DFT results

amorphous phase of InGaZnO4 (270 K/ps quench), O atom (neighbours Zn at 1.85 Å (which has 4 O), Zn at 1.92 Å (4 O), In at 2.08 Å (6 O)), defect-free, quenched sample 2, 1 eV broadening, energy scale calibrated to ZnO's measured peak
functional: r2SCAN with half a core hole
remark: such values missed their lab check; a learned potential made the glass
peak energy of the O K-edge absorption (5th of 5 peaks): 544.4 eV

amorphous In-Ga oxide (In:Ga = 3:1), O atom (neighbours In at 2.12 Å (which has 5 O), In at 2.13 Å (5 O), In at 2.21 Å (5 O), In at 2.44 Å (6 O); 1.59 Å from the defect) at an O vacancy (charge +2; the missing O was bonded to 3 In; nearest metals In at 2.3 Å, In at 2.4 Å, In at 2.5 Å, In at 2.8 Å and Ga at 3.7 Å), 1 eV broadening, energy scale calibrated to ZnO's measured peak
functional: LAK with a full core hole on r2SCAN geometries
remark: such values missed their lab check; a learned potential made the glass
peak energy of the O K-edge absorption (5th of 5 peaks): 547.0 eV